Simulation summary

1. wurtzite Al$_{0.67}$Sc$_{0.33}$N(0001) capacitor with short-circuited Pt(111) electrodes, 8 cation planes thick, ordered alloy with zigzag chains of the rarer cation, at +2% biaxial strain, fcc Pt strained to fit the film, abrupt single-domain model, planes counted from the interface that the polarization points away from: r²SCAN+rVV10 (remark: not checked against measurements) out-of-plane polar off-centering of cations relative to anions in cation plane 7 0.44 angstrom, out-of-plane polar off-centering of cations relative to anions in cation plane 8 0.48 angstrom
2. a shorted capacitor of wurtzite Al0.67Sc0.33N (0001) between C-ended TiC(111) electrodes, 8 cation planes thick, ordered alloy with zigzag chains of the rarer cation, rock-salt TiC strained to fit the film, single domain, planes counted from the interface that the polarization points away from: r²SCAN+rVV10 (remark: not checked against measurements; the electrode is strained by up to 7.1%; an electrode reconstructed; an interface reacted) out-of-plane polar off-centering of cations relative to anions in cation plane 7 0.43 angstrom, out-of-plane polar off-centering of cations relative to anions in cation plane 8 0.47 angstrom
3. a shorted capacitor of wurtzite Al0.67Sc0.33N (0001) between Ti(0001) electrodes, 8 cation planes thick, ordered alloy with zigzag chains of the rarer cation, hcp Ti strained to fit the film, single domain, planes counted from the interface that the polarization points away from: r²SCAN+rVV10 (remark: not checked against measurements; an electrode reconstructed; an interface reacted) out-of-plane polar off-centering of cations relative to anions in cation plane 7 0.57 angstrom, out-of-plane polar off-centering of cations relative to anions in cation plane 8 -2.29 angstrom
4. P4mm BaTiO$_3$(001) slab between two RuO$_2$-terminated SrRuO$_3$(001) electrodes held at the same potential, 17 cation planes thick, ending in BaO, cubic perovskite SrRuO3 strained to fit the film, abrupt single-domain model, with Pb in place of all the outermost cations at its top interface, polarized away from the top interface, planes counted from the interface that the polarization points away from: r²SCAN+rVV10 (remark: not checked against measurements) out-of-plane polar off-centering of cations relative to anions in cation plane 7 0.08 angstrom, out-of-plane polar off-centering of cations relative to anions in cation plane 8 0.10 angstrom, out-of-plane polar off-centering of cations relative to anions in cation plane 9 0.08 angstrom, out-of-plane polar off-centering of cations relative to anions in cation plane 10 0.10 angstrom, out-of-plane polar off-centering of cations relative to anions in cation plane 11 0.08 angstrom, out-of-plane polar off-centering of cations relative to anions in cation plane 12 0.10 angstrom
5. shorted MIM structure with iridium-terminated IrAl(001) plates and a (001)-oriented P4mm PbTiO$_3$ insulator, 17 cation planes thick, ending in PbO, CsCl-type IrAl strained to fit the film, abrupt single-domain model, planes counted from the interface that the polarization points away from: r²SCAN+rVV10 (remark: not checked against measurements; the electrode is strained by up to 8.3%) out-of-plane polar off-centering of cations relative to anions in cation plane 7 0.48 angstrom, out-of-plane polar off-centering of cations relative to anions in cation plane 8 0.34 angstrom, out-of-plane polar off-centering of cations relative to anions in cation plane 9 0.48 angstrom, out-of-plane polar off-centering of cations relative to anions in cation plane 10 0.34 angstrom, out-of-plane polar off-centering of cations relative to anions in cation plane 11 0.48 angstrom, out-of-plane polar off-centering of cations relative to anions in cation plane 12 0.34 angstrom
6. short-circuited Ru(0001)/wurtzite ZnO(0001)/Ru(0001) capacitor, 8 cation planes thick, hcp Ru strained to fit the film, abrupt single-domain model, planes counted from the interface that the polarization points away from: r²SCAN+rVV10 (remark: not checked against measurements) out-of-plane polar off-centering of cations relative to anions in cation plane 7 0.65 angstrom, out-of-plane polar off-centering of cations relative to anions in cation plane 8 0.72 angstrom
7. shorted capacitor of wurtzite Al0.67Sc0.33N (0001) on Pt(111) and under Ti-ended TiN(111), 8 cation planes thick, ordered alloy with zigzag chains of the rarer cation, fcc Pt and rock-salt TiN strained to fit the film, abrupt single-domain model, polarized away from the top interface, planes counted from the interface that the polarization points away from: r²SCAN+rVV10 (remark: not checked against measurements; the top electrode is strained by up to 5.6%) out-of-plane polar off-centering of cations relative to anions in cation plane 7 0.55 angstrom, out-of-plane polar off-centering of cations relative to anions in cation plane 8 0.60 angstrom
8. short-circuited TiN(111)/Al$_{0.67}$Sc$_{0.33}$N(0001)/TiN(111) capacitor with a wurtzite film and Ti-terminated electrodes, 8 cation planes thick, ordered alloy with zigzag chains of the rarer cation, rock-salt TiN strained to fit the film, abrupt single-domain model, with 1/3 N removed for each outermost cation at its top interface, polarized toward the top interface, planes counted from the interface that the polarization points away from: r²SCAN+rVV10 (remark: not checked against measurements; the electrode is strained by up to 5.6%) out-of-plane polar off-centering of cations relative to anions in cation plane 7 0.50 angstrom
9. polar tetragonal (P4mm) BaTiO$_3$(001) slab between the (001) faces of two short-circuited palladium electrodes, 17 cation planes thick, ending in BaO, fcc Pd strained to fit the film, abrupt single-domain model, planes counted from the interface that the polarization points away from: r²SCAN+rVV10 (remark: not checked against measurements) out-of-plane polar off-centering of cations relative to anions in cation plane 7 0.11 angstrom, out-of-plane polar off-centering of cations relative to anions in cation plane 8 0.13 angstrom, out-of-plane polar off-centering of cations relative to anions in cation plane 9 0.11 angstrom, out-of-plane polar off-centering of cations relative to anions in cation plane 10 0.13 angstrom, out-of-plane polar off-centering of cations relative to anions in cation plane 11 0.11 angstrom, out-of-plane polar off-centering of cations relative to anions in cation plane 12 0.13 angstrom
10. shorted MIM structure with iridium-terminated IrAl(001) plates and a (001)-oriented P4mm BaTiO$_3$ insulator, 16 cation planes thick, ending in TiO2 below and BaO above, CsCl-type IrAl strained to fit the film, abrupt single-domain model, polarized toward the top interface, planes counted from the interface that the polarization points away from: r²SCAN+rVV10 (remark: not checked against measurements; the electrode is strained by up to 6.2%) out-of-plane polar off-centering of cations relative to anions in cation plane 7 0.16 angstrom, out-of-plane polar off-centering of cations relative to anions in cation plane 8 0.14 angstrom, out-of-plane polar off-centering of cations relative to anions in cation plane 9 0.16 angstrom, out-of-plane polar off-centering of cations relative to anions in cation plane 10 0.14 angstrom, out-of-plane polar off-centering of cations relative to anions in cation plane 11 0.16 angstrom, out-of-plane polar off-centering of cations relative to anions in cation plane 12 0.14 angstrom
11. P4mm PbTiO$_3$(001) slab between two MoO$_2$-terminated SrMoO$_3$(001) electrodes held at the same potential, 17 cation planes thick, ending in PbO, cubic perovskite SrMoO3 strained to fit the film, abrupt single-domain model, planes counted from the interface that the polarization points away from: r²SCAN+rVV10 (remark: not checked against measurements) out-of-plane polar off-centering of cations relative to anions in cation plane 7 0.35 angstrom, out-of-plane polar off-centering of cations relative to anions in cation plane 8 0.27 angstrom, out-of-plane polar off-centering of cations relative to anions in cation plane 9 0.34 angstrom, out-of-plane polar off-centering of cations relative to anions in cation plane 10 0.26 angstrom, out-of-plane polar off-centering of cations relative to anions in cation plane 11 0.32 angstrom, out-of-plane polar off-centering of cations relative to anions in cation plane 12 0.23 angstrom
12. a shorted capacitor of tetragonal (P4mm) KNbO3 (001) between Co-ended CoAl(001) electrodes, 17 cation planes thick, ending in KO, CsCl-type CoAl strained to fit the film, abrupt single-domain model, planes counted from the interface that the polarization points away from: r²SCAN+rVV10 (remark: not checked against measurements) out-of-plane polar off-centering of cations relative to anions in cation plane 7 0.06 angstrom, out-of-plane polar off-centering of cations relative to anions in cation plane 8 0.11 angstrom, out-of-plane polar off-centering of cations relative to anions in cation plane 9 0.06 angstrom, out-of-plane polar off-centering of cations relative to anions in cation plane 10 0.11 angstrom, out-of-plane polar off-centering of cations relative to anions in cation plane 11 0.06 angstrom, out-of-plane polar off-centering of cations relative to anions in cation plane 12 0.11 angstrom